First-principles data

Compound; System; Functional; Remark; Vertical charge transition level above the VBM of amorphous InGaZn₄O₇ (charge +1 → +2) [eV]; Relaxation energy after the vertical transition from charge +1 to +2 [eV]; Mass-weighted distortion ΔQ (+2/+1) [amu^½ Å]
interstitial Cu near the a-HfO₂/a-InGaZn₄O₇ interface; depth 1.7 Å in amorphous InGaZn₄O₇ measured from interface 2, bonds to 4 O in the +3 charge state and to 3 O and 2 Zn in the +1 state; HSE; "one site in one model; one charge is only metastable; the glass itself may hold the carrier; includes a wider rearrangement of the stack; the defect moves or rebonds away from this site; its depth differs with its charge; includes rebonding"; 1.12; 1.43; 28.5